Computed values

Calculations on NiIn<sub>3</sub>O<sub>6</sub> (P-1, triclinic) with r2SCAN+U yield a largest local moment of 1.60 μB, a magnetisation μ<sub>0M</sub> of 0.00 T and a ferromagnetic stabilization energy relative to the lowest competing magnetic order of -13 meV per magnetic atom.
Calculations on Cu<sub>3</sub>CdMnAsO<sub>6</sub> (C2, monoclinic) with r2SCAN+U yield a computed electronic band gap of 0.9 eV.
Calculations on Bi2Se3 (P21/c) with r2SCAN+D4 yield a D<sub>calc</sub> of 7.55 g/cm^3 and an energy relative to competing phases of 79 meV atom⁻¹. Experiment gives Bi2Se3 (paraguanajuatite, R-3m) a density of 7.68 g/cm³ (single crystal).
Calculations on Ba2Zr3S8 (C2/m) with r2SCAN+rVV10 yield a shear modulus of 14 GPa and a tensile modulus of 39 GPa.
With r2SCAN+rVV10, we obtain for C<sub>3</sub>HBN (P-3m1, trigonal) a D<sub>calc</sub> of 2.31 g/cm^3, an energy relative to competing phases of 30 meV atom⁻¹, a cohesive energy per atom of 6.59 eV/atom and a DOS at the Fermi level of 0.02 per eV per atom.
Calculations on LiNO3 (lithium nitrate) (#167) with HSE06 yield a computed electronic band gap of 5.2 eV.
Calculations on NbFeB2 (Pnma) with PBEsol yield a D<sub>calc</sub> of 7.46 g/cm^3, an energy relative to competing phases of 11 meV atom⁻¹ and a DOS at the Fermi level of 0.41 per eV per atom.
Calculations on Cu3GaO6 (C2/m) with r2SCAN+rVV10 yield a magnetic moment per atom of 0.0 μ_B/atom.